DFT results

At the HSE06 level, a Si vacancy near the interface of nitrided SiO2 on the polar faces of 4H-SiC (3.2 Å into the 4H-SiC from interface 1, the Si face, (0001), of 4H-SiC against nitrided SiO2, at a site bonded to 4 C) (remark: one site in one model; a metastable level; the defect moves or rebonds away from this site; its rebonding leaves an atom further out short of a bond; this method missed its lab check) shows a transition level above valence band of 4H-SiC (+1/-1) of 2.01 eV.